{"compound": "Sc2Co3PtAg2", "space_group": "Fmmm", "method": "r2SCAN+rVV10", "remark": "doubtful: the cell and its end members may not have kept one structure", "excess enthalpy over a mechanical mixture of P4/mmm ScPt₂Ag and P4/mmm ScCo₂Ag [meV atom⁻¹]": 14.71}